N12 gives K2GeCl6 in I4/m (+3% shear strain between [100] and [001]) a calculated band gap E<sub>g</sub> of 2.1 eV.
HSEsol gives Ag<sub>8</sub>Cr in I4/mmm a calculated band gap E<sub>g</sub> of 0.0 eV.
DFT (PBEsol) gives Ti<sub>2</sub>Ta<sub>3</sub>N<sub>5</sub> in P-6m2 a calculated band gap E<sub>g</sub> of 0.0 eV.
PBEsol+U predicts that Gd<sub>2</sub>Si<sub>2</sub>O<sub>7</sub> in C2/m has a calculated band gap E<sub>g</sub> of 4.6 eV.